We ran DFT (r2SCAN) on an O atom (bonded to 3 Ga and 1 Zn; 3.45 Å from the defect) at an O vacancy holding one H (charge -1; as H on metal; the missing O was bonded to 2 In and 1 Ga; nearest metals Ga at 1.7 Å, In at 1.8 Å, In at 2.2 Å, Ga at 3.3 Å and Zn at 3.5 Å) in a-InGaZnO4 cooled at a rate of 3 × 10¹² K/s (remark: such values missed their lab check; a learned potential made the glass; it may ionize in a larger cell; metals trap two of the electrons, and in HSE06 such forms are almost never as stable as charge +1) and found that its ¹⁷O quadrupolar coupling constant C_Q is 2.22 MHz and its quadrupole asymmetry parameter η is 0.43.